DFT results

Crystal; Functional; Remark; Result
orthorhombic SrSn(010) on cubic K2O(111); r²SCAN+rVV10 with HSE06 band edges; this method failed a lab check: a barrier's change between two metals on one substrate; "electron barrier 0.30 eV; hole barrier 2.92 eV"
I41md NbP(103) on Fm-3m CaF2(111); r²SCAN+rVV10; this method failed a lab check: work of separation; work of separation 0.57 J/m²